r2SCAN, with independent particles gives Y2HfN3 (Immm, no. 71) an extinction coefficient k of the film at 365 nm of 0.70 and a film refractive index at 365 nm of 2.61.
r2SCAN with the gap of HSE06, with independent particles predicts that TlFeBr3 (Pnma, no. 62) has an extinction coefficient k of the film at 365 nm of 0.00 and a film refractive index at 365 nm of 2.20.
r2SCAN, with independent particles gives Th7Ni3 (P63mc) an extinction coefficient k of the film at 365 nm of 3.16 and a film refractive index at 365 nm of 1.83.
r2SCAN, with independent particles gives YTaC2 (R-3m, no. 166) an extinction coefficient k of the film at 365 nm of 1.66 and a film refractive index at 365 nm of 2.24.
r2SCAN, with independent particles gives YZr3N4 (R-3m, no. 166) an extinction coefficient k of the film at 365 nm of 0.44 and a film refractive index at 365 nm of 1.72.
r2SCAN with the gap of HSE06, with independent particles predicts that LiPr4IrO8 (Cmmm) has an extinction coefficient k of the film at 365 nm of 0.12 and a film refractive index at 365 nm of 2.35.
r2SCAN, with independent particles predicts that Pr2RuIrSi2 (P-4m2) has an extinction coefficient k of the film at 365 nm of 2.15 and a film refractive index at 365 nm of 2.58.
r2SCAN, with independent particles predicts that Sc5SbSe4 (Immm, no. 71) has an extinction coefficient k of the film at 365 nm of 1.25 and a film refractive index at 365 nm of 2.33.
r2SCAN with the gap of HSE06, with independent particles predicts that SrCaYRuO6 (Pc, no. 7) has an extinction coefficient k of the film at 365 nm of 0.44 and a film refractive index at 365 nm of 2.38.
r2SCAN+U with the gap of HSE06, with independent particles predicts that Sr3Ni2O5 (Immm) has an extinction coefficient k of the film at 365 nm of 0.25 and a film refractive index at 365 nm of 2.54.
r2SCAN, with independent particles gives Sc3TaN4 (P2/c, no. 13) an extinction coefficient k of the film at 365 nm of 0.63 and a film refractive index at 365 nm of 2.17.
r2SCAN, with independent particles gives Zr2NiRu (Fm-3m, no. 225) an extinction coefficient k of the film at 365 nm of 2.91 and a film refractive index at 365 nm of 3.33.
r2SCAN, with independent particles gives TiNb2C2 (R-3m, no. 166) an extinction coefficient k of the film at 365 nm of 2.54 and a film refractive index at 365 nm of 2.88.
r2SCAN, with independent particles predicts that Ba3Pd4Tl4 (Immm) has an extinction coefficient k of the film at 365 nm of 2.59 and a film refractive index at 365 nm of 1.73.
r2SCAN, with independent particles gives GdCuSi2 (Cmcm, no. 63) an extinction coefficient k of the film at 365 nm of 2.72 and a film refractive index at 365 nm of 2.52.
r2SCAN, with independent particles predicts that Sc3SiTe2 (R-3m) has an extinction coefficient k of the film at 365 nm of 1.65 and a film refractive index at 365 nm of 2.78.
r2SCAN, with independent particles predicts that Sr5Rh14B10 (Fmmm, no. 69) has an extinction coefficient k of the film at 365 nm of 2.02 and a film refractive index at 365 nm of 2.49.
r2SCAN, with independent particles predicts that Fe3Ag (Pm-3m, no. 221) has an extinction coefficient k of the film at 365 nm of 2.82 and a film refractive index at 365 nm of 1.88.
r2SCAN, with independent particles predicts that bcc Fe (Im-3m) has an extinction coefficient k of the film at 365 nm of 2.83 and a film refractive index at 365 nm of 3.15.
r2SCAN, with independent particles predicts that Li3Pd4Sb (I4/mmm, no. 139) has an extinction coefficient k of the film at 365 nm of 2.30 and a film refractive index at 365 nm of 1.64.
r2SCAN, with independent particles predicts that Cu2HfGa (Fm-3m, no. 225) has an extinction coefficient k of the film at 365 nm of 2.12 and a film refractive index at 365 nm of 2.96.
r2SCAN, with independent particles gives Hf3ZrO (P-1, no. 2) an extinction coefficient k of the film at 365 nm of 2.70 and a film refractive index at 365 nm of 2.29.
r2SCAN, with independent particles gives α′-FeCo an extinction coefficient k of the film at 365 nm of 3.59 and a film refractive index at 365 nm of 3.10.
r2SCAN with the gap of HSE06, with independent particles gives MgV2TeO7 (P-1, no. 2) an extinction coefficient k of the film at 365 nm of 0.13 and a film refractive index at 365 nm of 2.19.
r2SCAN with the gap of HSE06, with independent particles gives Ba2Sc2O5 (Ima2) an extinction coefficient k of the film at 365 nm of 0.00 and a film refractive index at 365 nm of 2.06.
r2SCAN, with independent particles gives Sc3Co2Ge3 (Cmcm) an extinction coefficient k of the film at 365 nm of 2.34 and a film refractive index at 365 nm of 2.68.
r2SCAN, with independent particles predicts that orthorhombic SrRuO3 has an extinction coefficient k of the film at 365 nm of 1.48 and a film refractive index at 365 nm of 2.27.
r2SCAN with the gap of HSE06, with independent particles predicts that TlGdSe2 (R-3m, no. 166) has an extinction coefficient k of the film at 365 nm of 0.54 and a film refractive index at 365 nm of 3.85.
r2SCAN, with independent particles predicts that HfTa2N (I4/mmm) has an extinction coefficient k of the film at 365 nm of 2.29 and a film refractive index at 365 nm of 2.70.
r2SCAN, with independent particles predicts that YCu2Si2 (I4/mmm) has an extinction coefficient k of the film at 365 nm of 2.44 and a film refractive index at 365 nm of 2.52.
r2SCAN, with independent particles gives Ta3NbC2 (P3m1) an extinction coefficient k of the film at 365 nm of 2.36 and a film refractive index at 365 nm of 2.94.
r2SCAN with the gap of HSE06, with independent particles predicts that CdVO3 (Pnma, no. 62) has an extinction coefficient k of the film at 365 nm of 0.28 and a film refractive index at 365 nm of 2.18.